compound; space group; case; method; remark; relaxed ΔW_sep per Sn atom (bulk-to-surface E_seg, negative if embrittling) [eV]; relaxed (W_sep − W_sep,pure)/W_sep,pure [%]; Griffith work of fracture after relaxation (both fracture surfaces together) [J m⁻²]
AlN; P6_3mc, #186; decohesion at a (10-10) layer of tin atoms substituting for aluminum, wurtzite phase, Sn areal density 1.62 nm⁻², i.e. 1 per 4 in-plane primitive cells, no net charge, cleavage between atomic layers separated by 1.79 Å, mixed Al/N termination on each side; r²SCAN+rVV10 on r²SCAN geometries; "not checked against measurements; may depend on the slab's thickness"; -3.30; -16.3; 4.38